With RPBE, we obtain for a 2-atom Ta cluster on bare θ-TaN(0001), ending in Ta (lowest form found, unreacted with the surface) (remark: the same calculation in r2SCAN+rVV10 missed its lab check) a binding energy per atom against isolated adatoms (positive if bound) of 0.44 eV, an energy to detach one atom as an isolated adatom of 0.87 eV, an energy per atom relative to the bulk metal of 0.86 eV and a binding energy per atom against free atoms (positive if bound) of 6.62 eV.